First-principles data

Y2Zn3Ge(111) in Fmmm, orthorhombic, top layer ZnGe, then 2 Y; r2SCAN meta-GGA; work function 3.71 eV
LaAuGa(101) in Imm2, orthorhombic, top layer a half-occupied layer of Au, then La; r2SCAN meta-GGA; work function 3.55 eV
NiNb3S6 in P6322, (0001) surface, ending in half a plane of Ni over 3 S; r2SCAN meta-GGA; work function 4.95 eV
NiRhBO5(110) in Cc, monoclinic, top layer O, then B, O and NiO; r2SCAN meta-GGA; work function 6.88 eV
PdAuIn2 in P-3m1, (10-11) surface, ending in Pd over In; r2SCAN meta-GGA; work function 4.20 eV
ZrRhP(210) in Pnma, orthorhombic, top layer P, then Zr; r2SCAN meta-GGA; work function 3.98 eV
Hf6CN2(0001) in P-31m, trigonal, top layer 3 Hf, then CN2; r2SCAN meta-GGA; work function 4.72 eV
LaRh2Ga2(001) in P4/nmm, tetragonal, top layer Ga, then 2 Rh; r2SCAN meta-GGA; work function 4.47 eV
Ca2Pd3Al in R-3m, (01-12) surface, ending in Ca over 2 Pd; r2SCAN meta-GGA; work function 2.74 eV
TiPt5Ga(001) in P4/mmm, tetragonal, top layer a half-occupied layer of Ga, then 2 Pt; r2SCAN meta-GGA; work function 4.68 eV
CsCl-type YAg(100), top layer Ag, then Y; r2SCAN meta-GGA; work function 3.99 eV
Zr2SbP(0001) in P6_3/mmc, hexagonal, top layer Sb, then Zr; r2SCAN meta-GGA; work function 5.33 eV
BaPtGa(100) in P2_13, cubic, top layer BaGa, then Pt; r2SCAN meta-GGA; work function 2.68 eV
Rh2TiAl(001) in I4/mmm, tetragonal, top layer a half-occupied layer of Rh, then TiAl; r2SCAN meta-GGA; work function 4.39 eV
Zr8O3N(110) in C2/m, monoclinic, top layer 2 O, then 2 Zr; r2SCAN meta-GGA; work function 3.79 eV
Nb9PdAs7 in P-6, (10-10) surface, ending in As (out of NbAs) over As; r2SCAN meta-GGA; work function 4.56 eV
Sc3ZrSb4(010) in Cmmm, orthorhombic, top layer ScZrSb2, then Sc2Sb2; r2SCAN+rVV10; work function 3.89 eV
CaBe2Ge2-type HoIr2Si2(101), top layer a half-occupied layer of Ho, then IrSi; r2SCAN meta-GGA; work function 3.79 eV
Sr2Ir5B4 in Fmmm, (111) surface, ending in Ir over Sr; r2SCAN meta-GGA; work function 3.56 eV
Y3HfAs4(010) in Cmmm, orthorhombic, top layer YHfAs2, then As; r2SCAN meta-GGA; work function 3.55 eV
Ti2CN(001) in P4/mmm, tetragonal, top layer TiN, then TiC; r2SCAN meta-GGA; work function 2.90 eV
Ti4NiIr3(001) in I4/mmm, tetragonal, top layer a half-occupied layer of Ir, then 2 Ti, NiIr, 2 Ti, 2 Ir and 2 Ti; r2SCAN meta-GGA; work function 4.04 eV
SrCu2GeSi(001) in I4mm, tetragonal, top layer a half-occupied layer of Sr, then Ge; r2SCAN meta-GGA; work function 2.32 eV
K6ZnBi5(001) in Pmmn, orthorhombic, top layer K, then 2 Bi and 2 K; r2SCAN+rVV10; work function 1.94 eV